Simulation summary

We ran TASK on Heusler Ru₂NbAl (remark: not checked against measurements; it has a gap in HSE06, so may be no metal) and found that its G/A (ballistic) across (001) is 0.0175 ×10¹⁵ S/m², its G/A (ballistic) across (110) is 0.0189 ×10¹⁵ S/m², its G/A (ballistic) across (111) is 0.0197 ×10¹⁵ S/m² and its orientation-averaged ballistic conductance per unit area is 0.0188 ×10¹⁵ S/m².